HSE06 hybrid DFT gives Na₂TbScSe₄ (P2/m, monoclinic) (remark: 4f levels left out) a calculated E_gap of 2.4 eV.

r2SCAN meta-GGA gives La₃Pt₃Ga (C2/m, monoclinic) a Fermi-level DOS including spin-orbit effects of 0.65 per eV per atom.

r2SCAN meta-GGA predicts that BaCa₂Au₉ (R3̄m, rhombohedral) has an ε″ (interband, 3 eV) of 6.3 and an ε″ (interband, 5 eV) of 5.3.

r2SCAN meta-GGA predicts that TlBa2RuO6 (C2/m) has a mean Bader charge on thallium atoms of 1.66 e, a mean Bader charge on barium atoms of 1.60 e, a mean Bader charge on ruthenium atoms of 2.11 e and a mean Bader charge on oxygen atoms of -1.16 e.

r2SCAN meta-GGA predicts that Sr3Pd2Ge3 (Cmcm) has a bare Drude plasma energy of 3.33 eV, a minimum unscreened ħω_p over polarizations of 2.30 eV, a lowest plasmon frequency of 12.41 eV, a Q_LSP (−ε′/ε″) at 633 nm of 0.16, a solar absorptivity of the opaque material of 48 % and a visible transmittance T_vis at a film thickness of 10 nm of 38 %.

r2SCAN+rVV10 shifted to the HSE06 gap predicts that RbIBr (I4/mmm, tetragonal) has an ordinary-ray index of refraction at a wavelength of 589 nm of 1.68 and a n (E ∥ c, λ = 589 nm) of 3.20.

r2SCAN + spin-orbit coupling gives KYAs2O7 (C2) a valence-band spin splitting of 5 meV and a SOC-induced conduction-band spin splitting of 0.00 meV.

r2SCAN meta-GGA gives RhTi6N4 (Cmcm) a principal component of the electric field gradient at the rhodium site of -9.15 ×10²¹ V/m² and an asymmetry parameter of the electric field gradient at Rh of 0.86.